Simulation summary

At the DFT-PBEsol level, Fe2RuPb in Fm-3m shows a density of states within about 0.2 eV of the Fermi level of 1.146 states/eV per atom, a mean Fermi velocity of 2.933 10⁵ m/s, a spin polarisation near the Fermi level of -51.49 % and a largest spin moment on one atom of 2.366 μB.